monoclinic Zn$_{4}$Fe$_{2}$O$_{7}$ (P2$_{1}$/m)
functional: r²SCAN+U
heat of formation: -1.53 eV/atom

tetragonal SrPbW$_{2}$O$_{8}$ (I$\bar{4}$)
functional: r2SCAN
incompressibility: 75 GPa

tetragonal Hf$_{2}$Te (P4/nmm)
functional: r2SCAN
heat of formation: -0.57 eV/atom

rhombohedral Sr$_{2}$Mg$_{2}$As$_{2}$Se (R$\bar{3}$m)
functional: HSE06
computed direct gap E$_{g}$^dir: 2.61 eV
computed E$_{gap}$ with SO coupling: 1.99 eV

TiWO5 (Pnma)
functional: r²SCANh
computed direct gap E$_{g}$^dir: 3.60 eV
D$_{calc}$: 4.45 g cm⁻³
energy relative to competing phases: 48 meV/atom

monoclinic LiGeSe$_{2}$ (P2$_{1}$/c)
functional: r²SCAN+D4
heat of formation: -0.70 eV/atom

monoclinic La$_{23}$RuO$_{24}$(O$_{2}$)$_{12}$ (Pm), (10$\bar{1}$) surface
functional: r2SCAN
remark: perhaps lowered by a distortion
surface energy: 0.73 J m⁻²

orthorhombic NaSn$_{2}$I$_{5}$ (Cmcm), (110) surface
functional: r2SCAN
VBM depth below vacuum: 5.86 eV

HgCdTe2 (I-42m)
functional: r²SCAN+rVV10
magnetic moment per atom: 0.00 Bohr magnetons per atom

hexagonal NaU$_{2}$Hf$_{4}$P$_{7}$ (P$\bar{6}$m2), (0001) surface
functional: r2SCAN
work function Φ: 1.71 eV

orthorhombic K$_{2}$TiAs$_{2}$ (Ibam)
functional: r2SCAN
heat of formation: -0.83 eV/atom

Ba2Th3O8 (P-1), (201) surface
functional: r2SCAN
surface energy: 0.68 J m⁻²

orthorhombic Sr$_{2}$CuO$_{3}$ (Immm)
functional: r²SCAN+U
D$_{calc}$: 5.47 g cm⁻³
energy relative to competing phases: -30 meV/atom

Ge3SiO8 (C2/m)
functional: r2SCAN
heat of formation: -2.07 eV/atom

rhombohedral PbO (R$\bar{3}$)
functional: HSE06
computed band gap: 3.27 eV
measured: PbO (α-PbO litharge, tetragonal, P4/nmm): band gap 1.92 eV

bixbyite-type Zr$_{2}$ON$_{2}$ (Ibca)
functional: HSE06
computed direct gap E$_{g}$^dir: 2.88 eV
computed E$_{gap}$ with SO coupling: 2.73 eV

monoclinic La$_{6}$O$_{8}$(O$_{2}$) (C2/m)
functional: r2SCAN
D$_{calc}$: 6.37 g cm⁻³
energy relative to competing phases: 40 meV/atom
cohesive energy (E$_{coh}$): 6.69 eV/atom

W2O4(P2O7) (Pnma)
functional: r²SCAN+rVV10
V/N: 13.9 Å³/atom

monoclinic Co$_{2}$Cr$_{3}$O$_{12}$ (P2$_{1}$/c)
functional: r2SCAN
modulus of rigidity: 48 GPa
tensile modulus: 109 GPa

tetragonal Ag$_{16}$Be$_{8}$Ge$_{7}$RuO$_{32}$ (I$\bar{4}$)
functional: HSE06
V/N: 11.9 Å³/atom

cubic Ti$_{2}$CN (Fd$\bar{3}$m)
functional: r2SCAN
magnetic moment per atom: 0.00 Bohr magnetons per atom

ZnNiSi2O6 (C2/c)
functional: r²SCAN+U
incompressibility: 109 GPa

monoclinic Ti$_{5}$N$_{6}$ (C2/m)
functional: r2SCAN
modulus of rigidity: 171 GPa
tensile modulus: 420 GPa

trigonal Al$_{2}$TeO$_{6}$ (P321)
functional: DD-r²SCANH with spin-orbit coupling
DD-r²SCANH direct–fundamental gap difference E$_{g}$,dir − E$_{g}$: 0.00 eV